DFT results

PW91 gives LaB2 (space group I4/mmm) a lowest Γ-point phonon frequency excluding acoustic modes (imaginary reported as negative) of 141.8 cm⁻¹.
DFT (PBEsol) predicts that the lithium copper phosphide LiCu2P2 (space group No. 139) (-1.2% uniaxial strain along [001]) has a calculated Eg of 0.00 eV.
DFT (PBE) predicts that the yttrium lutetium oxide YLuO3 (space group No. 156) (+3% biaxial strain in the (0001) plane) has a lowest Γ-point phonon frequency excluding acoustic modes (imaginary reported as negative) of 113.9 cm⁻¹, a relative permittivity εr (electronic contribution, averaged over directions) of 4.505, a n∞ (orientational average) of 2.122 and a birefringence (ne − no) of -0.014.
r2SCAN meta-GGA gives the sodium aluminum telluride NaAlTe2 (space group No. 140) (at 1 GPa) a cell volume per atom of 28.3 Å^3/atom.
PBE+D3(BJ) gives Cs2CaH2Cl2 (space group No. 123) (remark: without LO-TO splitting) a top zone-centre optical mode of 829 cm⁻¹.
PBE+D3 gives In4GaP3As2 (space group No. 160) a cell volume per atom of 26.5 Å^3/atom.
PET-OMAD-S (machine-learned potential) predicts that B2 RuAl (space group Pm-3m) (-3% uniaxial strain along [001]) (remark: without LO-TO splitting) has a top zone-centre optical mode of 326 cm⁻¹.
MACE-MPA-0 (machine-learned potential) gives Pt3CoGe2Si2 (space group No. 6) (remark: without LO-TO splitting) a top zone-centre optical mode of 345 cm⁻¹.